First-principles data

Ga2BiSb (I-42d) was studied in r²SCAN+rVV10, where its D_calc equals 6.52 g/cc, its energy relative to the most stable decomposition products equals 6 meV per atom, its atomisation energy per atom equals 2.95 eV/atom and its N(E_F) equals 0.00 per eV per atom. Within ensemble Monte Carlo (on r²SCAN's valleys corrected by HSE06), PbSn3O8 (Immm) (bands: hse06, direction: fastest, kelvin: 300, field: 300, length: 50) is found to have an electron peak velocity v_peak of 2.92 10⁷ cm/s, a field strength at which the electron drift velocity rises to 90% of its maximum of 170 kV/cm, an electron v_d (300 kV/cm) of 2.76 10⁷ cm/s, an average carrier energy for electrons under a 300 kV/cm applied field of 1.081 eV, an average electron velocity over the first 50 nm at 300 kV/cm of 3.34 10⁷ cm/s and a Monte Carlo electron mobility along the field of 470 cm2/V·s.